Q: What does HSE06 hybrid DFT give for Cs$_2$HfI$_4$Br$_2$ (Imm2, #44)?
A: The calculated band gap is 3.09 eV.

Q: What does HSE06 hybrid DFT give for AgGePH3I3 (Cc)?
A: The calculated band gap is 2.32 eV.

Q: What does G0W0 with spin-orbit coupling give for LaV3O9 (P21/m)?
A: The calculated band gap is 4.68 eV.

Task: estimate the HSE06 hybrid DFT result for titanyl nitrate (Fdd2, #43).
Answer: calculated band gap 4.61 eV

Task: estimate the r2SCAN meta-GGA result for CsBO2 (R-3c).
Answer: calculated band gap 4.39 eV

Task: estimate the r2SCAN meta-GGA result for Sc$_5$Ta$_3$B$_4$C$_6$ (P3m1, #156).
Answer: calculated band gap 0.00 eV

Q: What does r2SCAN meta-GGA give for Cs2KYH6 (P21)?
A: The calculated band gap is 2.85 eV.

Task: estimate the r2SCAN meta-GGA result for TaPd$_{24}$Cu$_2$Zn$_{10}$Al$_{11}$ (P-3m1, #164).
Answer: calculated band gap 0.00 eV

Q: What does r2SCAN+rVV10 give for K$_2$PbSnBr$_2$Cl$_4$ (P2$_1$/c, #14)?
A: The calculated band gap is 1.99 eV.

Task: estimate the HSE06 hybrid DFT result for CsInAs (Immm, #71).
Answer: calculated band gap 0.43 eV

Task: estimate the HSE06 hybrid DFT result for K$_3$Al$_{11}$O$_{18}$ (C2, #5).
Answer: calculated band gap 5.03 eV

Q: What does HSE06 hybrid DFT give for NaLiBi2O6 (R3)?
A: The calculated band gap is 2.91 eV.

Q: What does HSE06 hybrid DFT give for In2As3P3 (R3m)?
A: The calculated band gap is 0.00 eV.

Q: What does HSE06 hybrid DFT give for N-niobia?
A: The calculated band gap is 3.03 eV.
As measured, Nb2O5 (orthorhombic, Pbam) has a band gap of 3.5 eV.

Q: What does HSE06 hybrid DFT give for NaCa$_2$YO$_4$ (I-42m, #121)?
A: The calculated band gap is 5.46 eV.

Q: What does HSE06 hybrid DFT give for ilmenite sodium niobium oxide?
A: The calculated band gap is 5.76 eV.
Measurements on NaNbO3 (orthorhombic perovskite, Pbcm) find a band gap of 3.45 eV.